First-principles data

| Compound | Space group | Case | Method | Remark | Solution energy (against bulk Nb) [eV] |
|---|---|---|---|---|---|
| TiB2 | P6/mmm | interstitial Nb | optB86b-vdW on r2SCAN geometries | not checked against measurements; may not be converged with the cell's size; it pushes an atom of Ti off its site | 11.18 |